DFT results

At the LDA level, an I-for-S substitution in Zr₃SSe₄Te (space group P3m1) (1 out of 4) (remark: doubtful: it includes the strain energy of another functional's geometry) shows an energy of substitution of 0.62 eV.
According to SevenNet-0+D3(BJ) (machine-learned potential), an Os-for-Fe substitution in HfCrFeAl (space group F4̄3m) (1 out of 8) has an energy of substitution of -0.65 eV.
According to PBEsol, a Bi-for-Se substitution in magnesium selenide (space group P4₂/mnm) (1 out of 16) has an energy of substitution of 3.59 eV.
At the PBEsol level, a Ga-for-Pb substitution in PbSi₃ (space group P4̄m2) (1 out of 8) shows an energy of substitution of -0.81 eV.
According to BEEF-vdW, In substituting for Ti (site 1 of 6) in Ti5O9 (space group P-1) (1 in 10) (remark: doubtful: it includes the strain energy of another functional's geometry) has an energy of substitution of 3.94 eV.
According to r²SCAN+SOC, a Mg-for-Sn substitution (next to 4 Au and 2 Sb) in AuSn₃Sb₂ (space group I4/mmm) (1 out of 15) (remark: doubtful: it includes the strain energy of another functional's geometry) has an energy of substitution of -0.45 eV.
According to SevenNet-l3i5+D3(BJ) (machine-learned potential), a N-for-P substitution (site 2 of 2) in GaAl₅P₃Sb₃ (space group Pmm2) (1 out of 6) has an energy of substitution of -0.13 eV.
According to AM05, a Te-for-As substitution (site 2 of 2) in Ga₃As₂Sb (space group P31m) (1 out of 12) (remark: doubtful: it includes the strain energy of another functional's geometry) has an energy of substitution of 0.46 eV.
At the MACE-MPA-0 (machine-learned potential) level, a Ge-for-Cu substitution in η-Ti₄Cu₂O (1 out of 8) shows an energy of substitution of -0.84 eV.
At the PBEsol level, a Cu-for-Rh substitution in TiVRhGa (space group F4̄3m) (1 out of 8) shows an energy of substitution of 2.44 eV.
According to PET-OMat-S (machine-learned potential), an Au-for-Sc substitution (8-fold site) in Sc₅Ge₃ (space group P6₃/mcm) (1 out of 20) has an energy of substitution of 1.38 eV.
According to PET-OMat-S (machine-learned potential), a Sb-for-Sn substitution in A15 niobium-three-tin (space group Pm3̄n) (1 out of 8) has an energy of substitution of -0.39 eV.